Simulation summary

With DFT-r2SCAN, we obtain for Ag2LaSbTe3S (space group #6) a mean distance from the Ag site to its first shell of neighbours of 2.984 Å.
Calculations on RuIrAg3Al5 (space group Cm) with DFT-r2SCAN yield a mean distance from the Ag site to its first shell of neighbours of 2.800 Å.